Simulation summary

We ran r2SCAN on BaAg2Al6 [P4/mmm] and found that its width of the energy range where the principal components of Re ε differ in sign is 0.26 eV and its avg. Im ε_inter for λ from 800 to 2500 nm is 49.
When Mg3RhPd2 [P4/mmm] is calculated with r2SCAN, the electron occupation of the 4d subshell per rhodium atom is 8.9, the mean energy of the filled rhodium 4d states measured from the Fermi level is -1.86 eV, the electron occupation of the 4d subshell per palladium atom is 9.7 and the mean energy of the filled palladium 4d states measured from the Fermi level is -3.19 eV.
When Mg6Pd2Bi [Immm] is calculated with r2SCAN, the calculated E_g (with SOC) is 0.00 eV.
When K2PuZrS4 [P2/m] is calculated with HSE06, the calculated bandgap is 0.00 eV.